First-principles data

| formula | symmetry | system | theory | remark | result |
|---|---|---|---|---|---|
| Sc$_{3}$Ga$_{3}$Al$_{2}$N$_{8}$ | P$\bar{4}$ | neutral Sc$_{Ga}$ center (site 2 of 2), cell size N$_{atoms}$ = 32 | DFT-r2SCAN | - | average outward displacement of the defect's nearest neighbors 0.089 Å; greatest distance moved by any host atom 0.095 Å |
| PbCd$_{5}$S$_{6}$ | Pm | neutral S$_{i}$ center, cell size N$_{atoms}$ = 24 | DFT-r2SCAN | - | calculated widest band gap in the vicinity of the Fermi level 1.187 eV; calculated HOMO-LUMO gap 1.187 eV |
| IrCoCuAl | F-43m | (110) surface, 8.2 Å film | DFT-r2SCAN | - | magnetization M 0.46 Bohr magnetons per atom |
| Ni$_{3}$Al$_{2}$(100) slab | Fdd2 | 8.4 Å thin film | DFT-HSE06 | - | calculated energy band gap 0.00 eV |
| Ga$_{3}$Al$_{2}$P$_{5}$(100) slab | Imm2 | 7.7 Å thin film | DFT (LDA) | - | E$_{vac}$ − E$_{VBM}$ 5.52 eV |
| Si3C2Ge | Cm | (010) surface, 4.7 Å film | DFT-PBEsol | - | surface energy σ 1.49 J/m2 |
| sellaite (MgF$_{2}$) | - | (110) surface, 9.8 Å thin film | DFT-PBEsol | - | surface energy σ 0.68 J/m2 |
| Hf$_{5}$TaC$_{6}$(010) slab | C2/m | 4.9 Å thin film | DFT-r2SCAN | - | DOS within ~0.2 eV of E$_{F}$ 0.410 states/eV per atom |
| SnGe3 | C2/m | - | DFT-r2SCAN | - | unit-cell parameter a 13.86 Å; unit cell dimension b 4.162 Å; lattice parameter c 14.49 Å |
| IrSnSe4 | C2/m | sheet, 2 layers | HSE06+D3(BJ) | - | calculated energy band gap 0.00 eV |
| Ba$_{2}$PbB$_{6}$O$_{12}$ | R$\bar{3}$ | La$_{Ba}$ center, substitution level 1/4 | OFR2 | doubtful: it includes the strain energy of another functional's geometry | substitution energy E$_{sub}$ 0.70 eV |
| Mg$_{3}$Cu$_{2}$Zn$_{2}$P$_{4}$ | P$\bar{3}$m1 | neutral v$_{Zn}$ center, relative to the pure elements, supercell of 33 atoms | DFT-PBEsol | - | defect formation energy 0.69 eV |